Calculated properties

At the PBEsol+SOC level, a (0001) thin film of CoRu4 (slab thickness ca. 11 Å, Miller indices {111} referred to the underlying cubic lattice) shows a work function of 5.00 eV. At the DFT (PBEsol) level, C3V4 [Cmmm, no. 65] shows a density of states within about 0.4 eV of the Fermi level of 0.575 states/eV per atom. According to hybrid DFT (HSE06), zirconium on the tungsten site (Zr_{W}) (15-fold site) in W5Si3 (pentatungsten trisilicide) [C2/c, no. 15] (1 out of 20) has a density of states within about 0.4 eV of the Fermi level of 0.377 states/eV per atom. According to hybrid DFT (HSE06), a neutral O vacancy (site 12 of 12) in VNb4O12 [P1] (34-atom cell) has a calculated widest gap near the Fermi level of 1.606 eV, a calculated gap between filled and empty levels of 1.419 eV, a net spin moment of the cell of 4 μB and a largest spin moment on one atom of 1.483 μB. At the PET-MAD-S 1.6 (machine-learned potential) level, hydrogen on the carbon site (H_{C}) (4-fold site) in Al8C3N4 [R-3m, no. 166] (1 out of 9) shows a substitution energy of 0.99 eV. According to DFT (r2SCAN), the MgO4Zn3 (010) surface [Cmcm, no. 63] (7.8 Å thick film) has a surface energy of 2.87 J/m². According to DFT (PBEsol), a (110) thin film of Cu2Hf3Rh (slab thickness ca. 9 Å, Miller indices {110} referred to the underlying cubic lattice) has a density of states within about 0.2 eV of the Fermi level of 0.905 states/eV per atom. According to PET-MAD-S 1.6 (machine-learned potential), the (010) surface of PtAuAg2 [C2/m] (5.6 Å film) has a surface energy of 1.34 J/m². At the hybrid DFT (HSE06) level, silicon on the germanium site (Si_{Ge}) in Cu2Ge2Mg2Y [R-3m, no. 166] (1 out of 14) (remark: doubtful: it includes the strain energy of another functional's geometry) shows a substitution energy of 0.08 eV. At the r2SCAN+rVV10 level, indium on the strontium site (In_{Sr}) in SrLu2O4 (strontium lutetium oxide) [Cmcm, no. 63] (1 out of 4) shows a net spin moment of the cell of 1 μB and a largest spin moment on one atom of 0.193 μB. At the WC level, the Cr2Mn3V4 (10-11) surface [P-3m1, no. 164] (12.6 Å thick film) (remark: doubtful: it includes the strain energy of another functional's geometry) shows a surface energy of 3.67 J/m². At the DFT (r2SCAN) level, the (010) surface of Fe5Ni6Cu [Cmmm] (5.3 Å film) shows a density of states within about 0.2 eV of the Fermi level of 0.883 states/eV per atom, a spin polarisation near the Fermi level of -62.49 % and a largest spin moment on one atom of 3.328 μB. At the DFT (r2SCAN) level, a neutral interstitial helium atom (He_{i}) in Cu3GeTe4 [I-42m, no. 121] (supercell size: 32 atoms, reference: pure elements) shows a formation energy of 0.67 eV. According to DFT (PBEsol), the (101) surface of Nb2MoGa2 [P4/mbm] (9.3 Å film) has a work function of 4.10 eV. According to DFT (r2SCAN), a neutral Ge vacancy in Sc2RhGeSi [C2/m] (30-atom cell, from the pure elements) has a formation energy of 3.17 eV. According to Stillinger-Weber (force field), Cd2HgSe5Zn2 [R3m, no. 160] has a volume of 25.6 Å³ per atom. According to TM, a neutral Mn vacancy in MnPdP [P4/nmm] (24-atom cell) has a density of states within about 0.4 eV of the Fermi level of 0.515 states/eV per atom, a spin polarisation near the Fermi level of -38.84 %, a net spin moment of the cell of 13.2 μB and a largest spin moment on one atom of 2.048 μB. At the DFT (LDA) level, the AlSbTeZn (11-20) surface [R3m, no. 160] (4.3 Å thick film) shows an electron affinity of 3.53 eV. According to MACE-MPA-0 (machine-learned potential), BaPbTaNbO6 [I4/mmm] has a transverse speed of sound in a polycrystal of 2.647 km/s and an elastic Debye temperature of 366.4 K. At the DFT (PBEsol) level, a neutral missing arsenic atom (v_{As}) (site 2 of 2) in AsCl2Hg2 [C2/m, no. 12] (supercell size: 40 atoms, reference: pure elements) shows a formation energy of 1.67 eV. According to EV93, the Cl3Rb (100) surface [P-1, no. 2] (5.5 Å thick film) has an electron affinity of 3.99 eV. According to DFT (r2SCAN), a neutral aluminum antisite on the molybdenum site (Al_{Mo}) (next to 12 Al) in Al10Cu2Mo3W [Cmmm, no. 65] (supercell size: 32 atoms, reference: pure elements) has a formation energy of 2.55 eV. According to rVV10, GeRhTe3 [R-3, no. 148] (remark: doubtful: it relaxed to a cell whose proportions differ from the given one's by over 8%) has a volume of 27.6 Å³ per atom. According to DFT (PBEsol), a (110) thin film of NiRh5 (approximately 8 Å thick, {100} in cubic notation, with platinum replacing the outermost nickel) has a density of states within about 0.2 eV of the Fermi level of 1.927 states/eV per atom. According to vdW-DF3-opt2, Al substituting for Pd (11-fold site) in Pd2Si [P-62m] (8.33% Al) has a density of states within about 0.4 eV of the Fermi level of 0.242 states/eV per atom. At the DFT (PBEsol) level, the CuRh (001) surface [I4_1/amd, no. 141] (11.1 Å thick film) shows a calculated band gap of 0.00 eV. According to mBEEF, Nb8Ta [I4/mmm, no. 139] has a density of states within about 0.2 eV of the Fermi level of 1.475 states/eV per atom. According to hybrid DFT (HSE06), AlBiMg2O6 [R3, no. 146] has a calculated widest gap near the Fermi level of 3.614 eV and a calculated gap between filled and empty levels of 3.052 eV. According to rVV10, Rh substituting for Pt (site 4 of 4) in Pt4SSe7 [P3m1] (1 in 12) has a density of states within about 0.4 eV of the Fermi level of 0.240 states/eV per atom. According to DFT (LDA), Pt5Se6Te4 [P-1, no. 2] has a density of states within about 0.4 eV of the Fermi level of 0.362 states/eV per atom. At the vdW-DF2 level, Al substituting for Ga (site 4 of 4) in Sc2TiGa9 [P4/mmm] (1 in 18) shows a density of states within about 0.4 eV of the Fermi level of 0.414 states/eV per atom. At the DFT (r2SCAN) level, GeMn2Rh2Ru2Si [P-4m2, no. 115] shows a density of states within about 0.4 eV of the Fermi level of 0.459 states/eV per atom, a spin polarisation near the Fermi level of 88.26 % and a largest spin moment on one atom of 3.697 μB.